{"compound": "Ca-Pt-Cu-Al compound Ca2PtCuAl4", "space_group": "Amm2", "method": "PBEsol", "bulk modulus K [GPa]": 66}
{"compound": "3R-AgScO2", "method": "RPA@r2SCAN", "formation energy per atom [eV/atom]": -2.49}
{"compound": "La2MnZnAs2S2", "space_group": "P-4m2", "method": "PBEsol", "largest local magnetic moment (spin contribution) [μB]": 3.677}
{"compound": "lithium ytterbium telluride LiYbTe2", "space_group": "Imma", "method": "PET-OMat-S (machine-learned potential)", "bulk modulus K [GPa]": 39}
{"compound": "tungsten silicide W2Si", "space_group": "P-31m", "method": "TASK", "reflectance (589 nm) [%]": 47.61, "real part of the complex refractive index at 589 nm": 4.130, "optical extinction coefficient at a wavelength of 589 nm": 2.283, "real part of the complex refractive index at 193 nm": 1.694, "optical extinction coefficient at a wavelength of 193 nm": 2.594}
{"compound": "W-Mo-Al-Ga compound W2Mo4AlGa", "space_group": "P1", "method": "PBEsol", "formation energy per atom [eV/atom]": -0.16}
{"compound": "Ta-Cr compound Ta2Cr", "space_group": "I4/mmm", "method": "MACE-MPA-0 (machine-learned potential)", "formation energy per atom [eV/atom]": -0.02}
{"compound": "Pt2AuSn4", "space_group": "R-3m", "method": "HSE06", "remark": "doubtful: it includes the strain energy of another functional's geometry", "formation energy per atom [eV/atom]": -0.48}
{"compound": "Ni-Ga compound NiGa3", "space_group": "P42/mnm", "method": "PBEsol", "V/N [Å³ per atom]": 15.7}
{"compound": "hafnium zirconium vanadium nitride Hf4ZrVN4", "space_group": "Cm", "method": "PBEsol", "V/N [Å³ per atom]": 13.1}
{"compound": "silver lithium indium telluride AgLiIn2Te4", "space_group": "I-4", "method": "HSE06", "calculated smallest direct gap [eV]": 1.630}
{"compound": "scandium yttrium gallium phosphide Sc2Y2GaP5", "space_group": "R-3m", "method": "r²SCAN", "remark": "doubtful", "formation energy per atom [eV/atom]": -1.35}
{"compound": "platinum germanide Pt3Ge", "space_group": "Imma", "method": "HSE06", "formation energy per atom [eV/atom]": -0.46}
{"compound": "Ag-Al compound Ag7Al", "space_group": "Fmmm", "system": "under +1.5% shear between [010] and [100]", "method": "SevenNet-0 (machine-learned potential)", "energy relative to the unstrained structure [meV per atom]": 0.247, "shear stress [GPa]": 0.299}
{"compound": "Ga4NPAs2", "space_group": "P-4m2", "method": "GFN1-xTB (tight binding)", "V/N [Å³ per atom]": 20.4}
{"compound": "C3H6CrN2O6", "space_group": "P21/m", "system": "-0.75% biaxial strain in the (001) plane", "method": "rVV10", "remark": "doubtful", "directionally averaged hole effective mass (harmonic mean) [mₑ]": 4.854}